| Formula | Space group | Functional | Result |
|---|---|---|---|
| N₂S₃O | Cc | r2SCAN+D4 | E_form 0.11 eV atom⁻¹ |
| Ag₂Bi₆Te₅S₅ | Pm | DFT-PBE | total magnetic moment per atom 0.00 Bohr magnetons per atom |